DFT results

Crystal  Case  Functional  Remark  Result
amorphous indium-zinc oxide (5:1 In:Zn)  O atom (bonded to 4 In and 1 Zn at 2.11 to 2.47 Å), pristine, quenched model 3  r2SCAN with semicore states  such values missed their lab check; a learned potential made the glass  quadrupole coupling C_Q of ¹⁷O -2.60 MHz
amorphous indium-gallium oxide (1:1 In:Ga)  O atom (neighbours Ga at 1.88 Å (which has 5 O), Ga at 1.92 Å (3 O), In at 2.08 Å (5 O); 3.23 Å from the defect) at an O vacancy with one H 3.2 Å away (charge -1; as H on metal; the missing O was bonded to 1 In and 2 Ga; the metals nearest to the vacant site are In at 1.7 Å, Ga at 1.7 Å, Ga at 2.2 Å, Ga at 2.6 Å and Ga at 3.5 Å)  HSE06 on r2SCAN geometries  such values missed their lab check; a learned potential made the glass; metals trap two of the electrons, and in HSE06 such forms are almost never as stable as charge +1; includes a lasting rearrangement of the glass  quadrupole coupling C_Q of ¹⁷O 4.68 MHz; field-gradient asymmetry η 0.43
amorphous indium gallium zinc oxide with an atomic ratio of In:Ga:Zn = 4:1:1  O atom (bonded to 3 In; 2.88 Å from the defect) at interstitial H (charge -1; as H on metal; nearest metals In at 1.8 Å, In at 3.1 Å, In at 3.4 Å, In at 3.5 Å and In at 3.5 Å)  r²SCAN  such values missed their lab check; a learned potential made the glass; usually not the lowest form at this charge  quadrupole coupling C_Q of ¹⁷O 5.13 MHz; field-gradient asymmetry η 0.51
amorphous indium gallium zinc oxide with an atomic ratio of In:Ga:Zn = 5:1:6  O atom (bonded to 2 In and 2 Zn; 3.33 Å from the defect) (the lower in coupling of 2 such) at an O vacancy (charge +2; the missing O was bonded to 2 In and 2 Zn; nearest metals In at 2.2 Å, Zn at 2.5 Å, Zn at 2.5 Å, Zn at 2.9 Å and Zn at 3.2 Å)  HSE06 on r2SCAN geometries  such values missed their lab check; a learned potential made the glass; includes a lasting rearrangement of the glass  quadrupole coupling C_Q of ¹⁷O -2.54 MHz
amorphous indium-gallium oxide (2:1 In:Ga)  O atom (bonded to 1 In and 2 Ga; 2.91 Å from the defect) at an O vacancy (charge 0; the missing O was bonded to 2 In and 2 Ga; nearest metals Ga at 1.6 Å, In at 2.1 Å, Ga at 2.2 Å, In at 2.4 Å and Ga at 3.4 Å)  r²SCAN  such values missed their lab check; a learned potential made the glass; the structure isn't a minimum in HSE06  quadrupole coupling C_Q of ¹⁷O 6.28 MHz; field-gradient asymmetry η 0.40
reduced-density amorphous InGaZnO4 (ρ = 5.24 g cm⁻³)  O atom (bonded to 2 Ga and 1 Zn; 3.08 Å from the defect) at interstitial H (charge +1; as a hydroxyl; nearest metals Zn at 2.5 Å, Zn at 2.6 Å, Ga at 3.3 Å, Zn at 3.4 Å and In at 3.4 Å)  LAK on r2SCAN geometries  such values missed their lab check; a learned potential made the glass; includes a lasting rearrangement of the glass  quadrupole coupling C_Q of ¹⁷O 5.28 MHz
amorphous indium gallium zinc oxide with an atomic ratio of In:Ga:Zn = 2:1:3  O atom (bonded to 1 Ga and 2 Zn; 1.49 Å from the defect) at interstitial H (charge -1; as a hydroxyl; nearest metals Zn at 2.5 Å, Zn at 2.6 Å, Zn at 2.6 Å, Ga at 2.7 Å and In at 2.7 Å)  r²SCAN  such values missed their lab check; a learned potential made the glass; it may ionize in a larger cell; metals trap two of the electrons, and in HSE06 such forms are almost never as stable as charge +1; the sign means little, as η is near 1  quadrupole coupling C_Q of ¹⁷O 3.14 MHz; field-gradient asymmetry η 1
amorphous gallium-zinc oxide (1:2 Ga:Zn)  O atom (bonded to 2 Ga and 2 Zn; 3.93 Å from the defect) at an O vacancy (charge 0; the missing O was bonded to 1 Ga and 2 Zn; nearest metals Zn at 1.3 Å, Ga at 1.6 Å, Zn at 1.7 Å, Zn at 3.4 Å and Ga at 3.5 Å)  LAK on r2SCAN geometries  such values missed their lab check; a learned potential made the glass  quadrupole coupling C_Q of ¹⁷O -3.84 MHz
amorphous indium gallium zinc oxide with an atomic ratio of In:Ga:Zn = 1:3:2  O atom (bonded to 2 In and 2 Ga; 2.97 Å from the defect) (the higher in coupling of 2 such) at interstitial H (charge -1; as a hydroxyl; nearest metals Zn at 2.7 Å, Ga at 2.7 Å, Ga at 2.9 Å, In at 2.9 Å and Ga at 3.2 Å)  LAK on r2SCAN geometries  such values missed their lab check; a learned potential made the glass; metals trap two of the electrons, and in HSE06 such forms are almost never as stable as charge +1  quadrupole coupling C_Q of ¹⁷O 1.35 MHz
amorphous indium gallium zinc oxide with an atomic ratio of In:Ga:Zn = 2:1:2  O atom (bonded to 1 Ga and 2 Zn; to 1 In, 1 Ga and 2 Zn without the defect; 3.37 Å from the defect) at an O vacancy (charge 0; the missing O was bonded to 3 In and 1 Zn; nearest metals In at 1.7 Å, Zn at 1.8 Å, In at 2.1 Å, In at 2.6 Å and Zn at 3.5 Å)  LAK on r2SCAN geometries  such values missed their lab check; a learned potential made the glass  quadrupole coupling C_Q of ¹⁷O 2.40 MHz
amorphous indium gallium zinc oxide with an atomic ratio of In:Ga:Zn = 1:1:4  O atom (bonded to 1 In, 1 Ga and 1 Zn; 3.84 Å from the defect) at interstitial H (charge -1; as H on metal; nearest metals Zn at 1.6 Å, Zn at 1.8 Å, Zn at 2.7 Å, Zn at 3.0 Å and Ga at 3.1 Å)  HSE06 on r2SCAN geometries  such values missed their lab check; a learned potential made the glass; usually not the lowest form at this charge  quadrupole coupling C_Q of ¹⁷O 4.22 MHz
amorphous indium gallium zinc oxide with an atomic ratio of In:Ga:Zn = 1:1:2  O atom (bonded to 1 Ga and 2 Zn; 3.40 Å from the defect) at interstitial H (charge -1; as H on metal; nearest metals Zn at 1.6 Å, Ga at 1.8 Å, Zn at 2.9 Å, Ga at 3.0 Å and Ga at 3.3 Å)  LAK on r2SCAN geometries  such values missed their lab check; a learned potential made the glass; usually not the lowest form at this charge; includes a lasting rearrangement of the glass  quadrupole coupling C_Q of ¹⁷O -4.39 MHz